Computed values

Formula; Space group; Case; Functional; Remark; ΔHf [eV atom⁻¹]
monoclinic Li₂YAsO₄; P2/m; -; HSE06; doubtful: it includes the strain energy of another functional's geometry; -2.06
Mg2ZnCdSeTe3; Pm; -; MACE-MPA-0 (machine-learned potential); -; -0.75
monoclinic Ni₂Pd₈Ga; C2/m; spins ferromagnetic; PBEsol; -; -0.15
monoclinic Hf₂Co₇; C2/m; -; LDA; doubtful: it includes the strain energy of another functional's geometry; -0.28
orthorhombic Mg₂La₃Sn; Cmmm; -; r2SCAN; -; -0.40
trigonal Hg₅ZnS₃Se₃; P3m1; -; PBEsol+D3; -; -0.39
monoclinic Rb₂YBiS₄; P2/m; -; r2SCAN; -; -1.55
orthorhombic VFeAs₂; Pmc2₁; -; optB86b-vdW; doubtful: it includes the strain energy of another functional's geometry; -0.32
monoclinic Ca₄SbBr₅; C2/m; -; PBEsol; -; -1.91
orthorhombic copper aluminum ditelluride; Ama2; -; r2SCAN; -; -0.39
orthorhombic Hf₇TiC₂N₂; Pmm2; -; LDA; doubtful: it includes the strain energy of another functional's geometry; -1.09
trigonal PbAg₂C₂O₆; P3̄; -; r²SCAN+rVV10; -; -1.10